TiW2NbSe8 (space group P-6m2), neutral W vacancy, 36-atom cell, from the pure elements / LDA (remark: doubtful: it includes the strain energy of another functional's geometry) / defect formation energy: 4.96 eV
In2PAs (space group P3m1), neutral In-on-As antisite, 36-atom cell, from the pure elements / r2SCAN / defect formation energy: 0.28 eV